Calculated properties

r²SCAN predicts that the point defect Ru<sub>V</sub> in C15 TaV<sub>2</sub> (1-in-16 replacement) has an a of 7.104 Å, an average nearest-neighbor distance at the 6-coordinate dopant site of 2.507 Å and a change in cell volume per atom of 0.104 %.